Compound & Symmetry & Case & Method & Remark & Volume [Å³/atom] \\
\hline
ZrTaSi2 & Pmmn & - & GGA-PBEsol & - & 16.7 \\
Pb3Si3C4Ge2 & P3m1, no. 156 & 20 GPa & GGA-PBE & - & 15.1 \\
Mo4IrPt2Ag & Pmm2, no. 25 & (001) biaxial strain, ε = +1.5% & LDA & - & 15.0 \\
AuInSe2 & P3m1, no. 156 & - & GGA-PBEsol & - & 27.6 \\
TlCN2 & P63/mmc & - & PET-OMAD-S (machine-learned potential) & - & 16.5 \\
Fe2Co2PtNi3 & Pmm2, no. 25 & -0.8% strain applied along the [100] axis & EAM (force field) & - & 11.4 \\
Ga2AlN3 & R3, no. 146 & - & PBE+D3(BJ) & - & 11.3 \\
Ba3SrO4 & Pm-3m & - & r2SCAN+rVV10 & - & 20.1 \\
TiTa2Si6 & C222, no. 21 & - & LDA & - & 14.0 \\
CsSrBr3 & Cm & - & MACE-MPA-0 (machine-learned potential) & doubtful & 43.3 \\
ordered Zr0.5Ti0.5Si & P21/m, no. 11 & (100) biaxial strain, ε = +1% & PET-OMat-S (machine-learned potential) & - & 16.7 \\
Cd4SeS3 & P-43m & - & PET-OMat-S (machine-learned potential) & - & 27.1 \\
FeGe2 & Fmmm & at 20 GPa & MACE-MPA-0 (machine-learned potential) & - & 12.8 \\
Ru3Pt & Imm2 & - & MACE-MPA-0 (machine-learned potential) & - & 14.2 \\
BaAl2HfO6 & R32 & - & MACE-MPA-0+D3(BJ) (machine-learned potential) & - & 11.0 \\
LiSbTe2 & R-3m, no. 166 & (0001) biaxial strain, ε = -1% & GGA-PBE & - & 28.4 \\
SnHfSi2O8 & Imm2, no. 44 & - & GGA-PBEsol & - & 10.2 \\
In5PAs2Sb2 & R3m, no. 160 & (0001) biaxial strain, ε = -3% & GGA-PBE & - & 30.3 \\
Au5Cu3Sn8 & C2/m, no. 12 & (001) biaxial strain, ε = +1.5% & MACE-MPA-0 (machine-learned potential) & - & 22.4 \\
EuCo3Ga2 & P6/mmm, no. 191 & - & PBE+U & - & 15.7 \\
KMnBi & P4/nmm, no. 129 & - & PET-OMat-S (machine-learned potential) & - & 32.9 \\
In2AlN3 & Imm2, no. 44 & - & PET-MAD-S 1.6 (machine-learned potential) & - & 13.7 \\
Hf3Co3Ge2Si & P-62m, no. 189 & - & GGA-PBEsol & - & 14.4 \\
ordered Cd0.5Zn0.5S & F-43m, no. 216 & - & MACE-MPA-0 (machine-learned potential) & - & 23.1 \\